Crystal; System; Theory; Remark; Result
amorphous InGaZnO_x (In/Ga/Zn molar ratio 2/1/3); O atom (neighbours In at 2.03 Å (which has 6 O), In at 2.08 Å (5 O), In at 2.08 Å (6 O)), defect-free, melt-quenched sample 4; LAK ΔSCF on r2SCAN geometries; "not checked against measurements; a learned potential made the glass"; core-electron binding energy shift ΔCEBE of O 1s from the O mean in the defect-free film -0.47 eV
COOH_ad on the rhodium (111) facet already bearing Cp ligands at a surface density of 1.3 nm⁻²; in-plane cell area 1.57 nm²; rev-vdW-DF2; -; "shortest adsorbate-to-substrate O–Rh bond distance 2.20 Å; shortest adsorbate-to-substrate C–Rh bond distance 1.96 Å; longest intra-adsorbate O-C bond length 1.34 Å; length of the O–H bond in the adsorbed state 0.98 Å"